Simulation summary

We ran Boltzmann equation in PET-MAD, on a structure that the potential relaxed and DFT didn't on AlBa3O4F (Pnma) (temperature: 300) and found that its relative coherence contribution to the lattice thermal conductivity at 300 K (BTE, machine-learned potential) is 26.96 %, its τ_4ph⁻¹/τ_tot⁻¹ for heat-carrying phonons at T = 300 K (machine-learned potential, Boltzmann equation) is 7.5 %, its cutoff MFP giving half of the total lattice thermal conductivity at 300 K by the BTE with a machine-learned force field is 12.6 nm, its a-axis lattice thermal conductivity at 300 K (BTE, machine-learned potential) is 1.36 W/(m·K), its κ_L along b at 300 K (BTE, MLIP) is 1.35 W/(m·K) and its lattice thermal conductivity κ_L in the c direction at 300 K from the phonon BTE with a machine learning interatomic potential is 1.26 W/(m·K). When HXeBO (R3m) is calculated with DFT-HSE06, the calculated band-gap energy is 3.33 eV. We ran Boltzmann equation in r2SCAN on AlSiCN (R3m) (temperature: 300, grain: 20) and found that its orientation-averaged phonon thermal conductivity at 300 K from r²SCAN Boltzmann transport calculations is 259.26 W/(m·K), its minimum over directions of the lattice thermal conductivity κ_l at 300 K from r2SCAN Boltzmann transport is 226.64 W/(m·K), its κ_L,max/κ_L,min at 300 K (r2SCAN, BTE) is 1.22, its mean relative phonon linewidth at 300 K (BTE, r2SCAN) is 0.17 %, its proportion of κ_L due to wave-like phonon tunnelling at 300 K (Boltzmann equation, r2SCAN) is 0.22 % and its r2SCAN orientationally averaged lattice thermal conductivity κ_lat for 20 nm grains at 300 K is 32.1 W/(m·K). We ran DFT-r2SCAN on Bi3CaO6 (R-3) and found that its width of the transparency window above the lowest plasmon is 0.13 eV, its hyperbolic bandwidth is 1.14 eV, its chroma is 2, its L* is 47, its a* (redness/greenness) is -1 and its b* component in CIE L*a*b* color space is 2. We ran DFT-r2SCAN on Be3P2 (P42/mcm) and found that its mass per unit volume is 2.24 g cm⁻³ and its cohesive energy per atom is 3.92 eV/atom. Experiment gives Be3P2 (bixbyite, Ia-3) a density of 2.26 g/cm³. When BeCsB3O6 (Pna21) is calculated with DFT-HSE06, the calculated band-gap energy is 7.17 eV. When Li5Ag4GeSb2 (P3m1) is calculated with Meep, on r2SCAN, the wire-grid extinction ratio (ER) at λ = 365 nm is 42.9 dB and the wire-grid polarizer transmittance at 365 nm is 62 %. We ran DFT-r2SCAN on ReOsB4 (Pmm2) and found that its net magnetization is 0.00 Bohr magnetons per atom. When Sc2NbRu3 (Cmmm) is calculated with DFT-r2SCAN, the ratio of the two largest principal plasma energies (smaller/larger) is 0.91, the solar absorptivity of a planar surface is 44 %, the visible light transmittance of a film 10 nm thick is 17 %, the plasmonic quality factor −ε_1/ε_2 at 633 nm is 0.00, the reflectance at 633 nm is 56 % and the polarization-dependent reflectance difference (633 nm) is 2 points. When a (1 1 0)-oriented surface of PbAs2Te4 (C2/m) is calculated with r2SCAN+rVV10 (remark: perhaps lowered by a distortion), the surface formation energy is 0.31 J/m². When LiCu2Si3P3S3 (P31m) (carriers: electrons) is calculated with DFT-HSE06, the HSE06 conduction-band effective mass in the light-mass direction is 0.23 mₑ, the HSE06 electron effective mass along the heaviest direction is 2.41 mₑ, the assured DOS mass m_d* for electrons from HSE06 is 2.12 mₑ, the N_v*K* (electrons, HSE06) is 16.2, the assured Fermi surface complexity factor for electrons from HSE06 is 16.2 and the minimum same-k energy spacing from the lowest conduction band to the next near the conduction band minimum in HSE06 is 0.40 eV. When PtMn2O6 (P42/mnm) is calculated with r2SCAN+U, the formation energy from the elements is -1.46 eV/atom.